First-principles data

C13H14Cl2CoN2 (Imm2) by r²SCAN+rVV10 => isochoric specific heat at 298 K 0.912 J/(g K)
Ba₄SbAsO (I4mm, No. 107) by r²SCAN+rVV10 => isochoric specific heat at 298 K 0.221 J/(g K)
βII-lithium iron silicate by r²SCAN+U => isochoric specific heat at 298 K 0.839 J/(g K)
Cd₄TeSeS₂ (I4̄2m, No. 121) by r²SCAN+rVV10 => isochoric specific heat at 298 K 0.263 J/(g K)